1. the reaction CH3OH* + F* → CH3O* + HF* on Mo(110) precovered with 10.7 F per nm², 1.12 nm² cell: rev-vdW-DF2 (remark: this method missed its lab check on clean surfaces' barriers; the layer has a lower arrangement that the search missed) E_TS(covered) − E_TS(clean), both relative to the gas phase -0.10 eV
2. formation of 2 H* from surface-bound H2 on the (0001) facet of Ru with 1.3 Cp rings per nm² already adsorbed, simulation cell of 1.59 nm² in the surface plane: RPBE//rev-vdW-DF2 (remark: the clean surface's cell may differ in width) E_TS(covered) − E_TS(clean), both relative to the gas phase 0.05 eV